Calculations on NiSm2BaO5 (Immm, no. 71) (300 K) with r2SCAN+U yield a κ_L,a of 3.8 W/m·K, a κ_L,b of 2.5 W/m·K and a κ_ph ∥ c of 1.9 W/m·K.

Calculations on Ti4Gd2O11 (C2/c, no. 15) (600 K) with DFT-r2SCAN yield a κ_L,a of 1.6 W/m·K, a κ_L,b of 2.3 W/m·K and a κ_ph ∥ c of 2.0 W/m·K.

With DFT-r2SCAN, we obtain for TaGaO4 (Cmmm, no. 65) (600 K) a κ_L,a of 6.7 W/m·K, a κ_L,b of 3.5 W/m·K and a κ_ph ∥ c of 11 W/m·K.

Calculations on CeCa4N4 (C2/m, no. 12) (300 K) with DFT-r2SCAN yield a κ_L,a of 3.7 W/m·K, a κ_L,b of 6.0 W/m·K and a κ_ph ∥ c of 3.7 W/m·K.

With r2SCAN+U, we obtain for ZnNiTiO4 (Imma) (at 300 K) a phonon thermal conductivity of 12 W/m·K, a lattice thermal conductivity without isotope scattering of 12 W/m·K, a κ_L at 100 nm grain size of 6.5 W/m·K, a phonon thermal diffusivity of 3.9 mm²/s, an isochoric heat capacity Cv of 3.00 MJ/(m³ K) and a heat-capacity-weighted phonon–phonon linewidth in per cent of frequency of 3.6.

With r2SCAN+rVV10, we obtain for AlSiTe (R-3m) (at 300 K) a phonon thermal conductivity of 22 W/m·K, a lattice thermal conductivity without isotope scattering of 24 W/m·K, a κ_L at 100 nm grain size of 10 W/m·K, a phonon thermal diffusivity of 16 mm²/s, an isochoric heat capacity Cv of 1.34 MJ/(m³ K) and a heat-capacity-weighted phonon–phonon linewidth in per cent of frequency of 0.48.

With r2SCAN+rVV10, we obtain for HgCu2GeTe3S (Cm, no. 8) (300 K) a κ_L,a of 1.9 W/m·K, a κ_L,b of 1.7 W/m·K and a κ_ph ∥ c of 1.6 W/m·K.

Calculations on Ti2PtBa4O10 (Cmce, no. 64) (300 K) with DFT-r2SCAN yield a κ_L,a of 2.3 W/m·K, a κ_L,b of 1.4 W/m·K and a κ_ph ∥ c of 2.0 W/m·K.

With DFT-r2SCAN, we obtain for AgBa2NaO4 (P4/mmm, no. 123) (600 K) a κ_L,a of 2.1 W/m·K, a κ_L,b of 2.1 W/m·K and a κ_ph ∥ c of 2.5 W/m·K.

With DFT-r2SCAN, we obtain for BaAg2O4 (I41/a) (at 300 K) a phonon thermal conductivity of 9.7 W/m·K, a lattice thermal conductivity without isotope scattering of 9.7 W/m·K, a κ_L at 100 nm grain size of 5.6 W/m·K, a phonon thermal diffusivity of 4.3 mm²/s, an isochoric heat capacity Cv of 2.23 MJ/(m³ K) and a heat-capacity-weighted phonon–phonon linewidth in per cent of frequency of 1.6.

With r2SCAN+rVV10, we obtain for Sr4TeS3 (R-3m) (at 600 K) a phonon thermal conductivity of 2.4 W/m·K, a lattice thermal conductivity without isotope scattering of 2.4 W/m·K, a κ_L at 100 nm grain size of 1.8 W/m·K, a phonon thermal diffusivity of 1.7 mm²/s, an isochoric heat capacity Cv of 1.39 MJ/(m³ K) and a heat-capacity-weighted phonon–phonon linewidth in per cent of frequency of 3.0.

Calculations on Ac2O2Se (P-3m1) (at 600 K) with DFT-r2SCAN yield a κ_L,a of 5.2 W/m·K, a κ_L,b of 5.2 W/m·K and a κ_ph ∥ c of 3.6 W/m·K.

With r2SCAN+rVV10, we obtain for AuTe2S (P-1, no. 2) (300 K) (remark: metallic, and in good metals electrons carry most of the heat; the lattice part leaves out scattering by electrons, so may be too high) a κ_L,a of 1.6 W/m·K, a κ_L,b of 0.94 W/m·K and a κ_ph ∥ c of 0.59 W/m·K.

Calculations on AlScTeO6 (P-31c, no. 163) (600 K) with DFT-r2SCAN yield a κ_L,a of 6.7 W/m·K, a κ_L,b of 6.7 W/m·K and a κ_ph ∥ c of 5.0 W/m·K.

Calculations on Pb2CdI6 (P-31m) (at 300 K) with r2SCAN+rVV10 yield a κ_L,a of 0.79 W/m·K, a κ_L,b of 0.79 W/m·K and a κ_ph ∥ c of 0.34 W/m·K.

With r2SCAN+rVV10, we obtain for Ca3Sr2As4 (P2_1/c, no. 14) (600 K) a phonon thermal conductivity of 0.88 W/m·K, a lattice thermal conductivity without isotope scattering of 0.88 W/m·K, a κ_L at 100 nm grain size of 0.78 W/m·K, a phonon thermal diffusivity of 0.57 mm²/s, an isochoric heat capacity Cv of 1.55 MJ/(m³ K) and a heat-capacity-weighted phonon–phonon linewidth in per cent of frequency of 4.3.